Calculated properties

1. AlInNa2Te4 (space group I-4, #82): PET-OMat-S (machine-learned potential) (remark: doubtful: it relaxed to a cell whose proportions differ from the given one's by over 8%) lowest optical-branch frequency at the BZ center (negative for an imaginary mode) 32.55 cm-1
2. Na2CN2 (space group C2/m): GGA-PBEsol electron effective mass 0.70 m_0
3. Ba2O3Zn (space group Immm, #71), uniaxial strain ε = -1% along [100]: PBEsol+D3(BJ) electron effective mass 0.54 m_0
4. C10H2F2O2S2 (space group C2/c, #15): r²SCAN+rVV10 electron effective mass 4.40 m_0
5. Mg4STe3 (space group P3m1): vdW-DF-cx atomic volume 31.1 Å3/atom
6. Co7Al (space group Fm-3m), +0.8% biaxial strain in the (001) plane: DFT-LDA density of states within about 0.2 eV of the Fermi energy 1.470 states/eV per atom, near-EF spin polarization -58.15 %, highest spin moment of any atom 1.389 Bohr magnetons
7. AgAuPd6 (space group P4/mmm, #123): PBEsol+DMFT largest paramagnetic-state d-shell local moment at long times 0.107 Bohr magnetons, largest equal-time local magnetic moment of any d shell 0.698 Bohr magnetons, quasiparticle mass enhancement 1/Z 1.196
8. hexagonal Bi2Ge2Te5 (space group P-3m1, #164), (0001) biaxial strain, ε = -0.8%: r²SCAN+rVV10 perpendicular strain ε⊥ along the (0001) normal 0.787 %
9. Sn3C2 (space group I-4m2): GGA-PBEsol density ρ 6.944 g/cm³, avg. NN distance rNN 2.209 Å, unit-cell edge length a 3.042 Å, unit-cell edge length c 39.30 Å, avg. 1NN shell distance (Sn site) 2.609 Å
10. PtS8Sn2Ta (space group P2/m, #10), (001) biaxial strain, ε = -0.5%: r²SCAN+rVV10 (remark: doubtful: the average over energy may be far from the value at the Fermi level itself, and can even change the other way) density of states within about 0.4 eV of the Fermi energy 0.231 states/eV per atom
11. alpha-Bi2SeO5 (space group Aem2), +3.6% shear strain between [001] and [100]: r²SCAN+D3(BJ) E_strained − E_unstrained 1.495 meV per atom, shearing stress 0.839 GPa
12. hexagonal O3W (space group P6/mmm, #191), (11-20) biaxial strain, ε = +2%: MS-PBEl electron effective mass 0.26 m_0 [experiment: unstrained O3W (P21/c): electron mass = 0.9 m_e (298 K, approximate value)]
13. C4Ge7Si (space group P3m1, #156): SCAN atomic volume 15.2 Å3/atom
14. C6N4 (space group P21/c), at 2 GPa: HSE06+D3 calculated band gap Eg 2.98 eV
15. C8H7AsO2 (space group P21): DFT-LDA calculated smallest direct gap 2.341 eV
16. NiPd4RuSi3 (space group Amm2, #38): GGA-PBEsol atomic volume 13.3 Å3/atom